First-principles data

Formula & Space group & System & Method & Remark & Surface energy [J/m2] \\
\hline
Ti3In intermetallic & No. 59 & (001) surface plane, 10.5 Å film & PBEsol & - & 1.72 \\
La3Co intermetallic & No. 62 & (001) surface plane, 6.5 Å film & HSE06 & doubtful: it includes the strain energy of another functional's geometry & 0.77 \\
CuSn2 intermetallic & No. 225 & (111) surface plane, 11.1 Å film & BEEF-vdW & doubtful: it includes the strain energy of another functional's geometry & 0.41 \\
Cd2HgSe2Te (010) surface & No. 44 & 11.1 Å film & PBEsol & - & 0.27 \\
ZrGa2Al3 & C2/c & (001) surface, 3.9 Å film & HSE12s & doubtful: it includes the strain energy of another functional's geometry & 1.07 \\
Cu3In intermetallic & No. 194 & (0001) surface plane, 10.7 Å film & WC & doubtful: it includes the strain energy of another functional's geometry & 1.25 \\
potassium indium bromide K3InBr4 & No. 139 & (100) surface plane, 16.3 Å film & LDA & doubtful: it includes the strain energy of another functional's geometry & 0.16 \\
Co3AgCu2 & P3m1 & (11-20) surface, 7.7 Å film & optB88-vdW & doubtful: it includes the strain energy of another functional's geometry & 1.91 \\
cesium silver rhodium fluoride Cs2AgRhF6 & No. 225 & (110) surface plane, 12.4 Å film & HSE06 & - & 0.33 \\
CaSc4Zn5 & P4/mmm & (110) surface, 4.7 Å film & HSE06 & doubtful: it includes the strain energy of another functional's geometry & 1.27 \\
Pt3Pd2Zn4 intermetallic & No. 164 & (0001) surface plane, 8.0 Å film & HSE06 & doubtful: it includes the strain energy of another functional's geometry & 1.50 \\
Ca3Mg3In2 intermetallic & No. 189 & (10-10) surface plane, 13.9 Å film & PET-OMat-S (machine-learned potential) & - & 0.74 \\